{"compound": "Al4As3In3P4", "space_group": "R3m", "system": "under 6 GPa", "method": "DFT (PBEsol)", "directional harmonic mean hole mass ⟨1/mh*⟩⁻¹ [m_0]": 0.243}